DFT results

crystal & symmetry & case & functional & mean nearest-neighbour distance [angstrom] & shortest center-to-vertex distance in the Ga coordination polyhedron [angstrom] & longest Ga bond length in the first coordination shell [angstrom] \\
\hline
rhombohedral aluminum gallium oxide (AlGaO3) & R3c & +3.6% (0001) biaxial strain, out-of-plane dimension fixed & LDA & 1.924 & 1.951 & 2.115 \\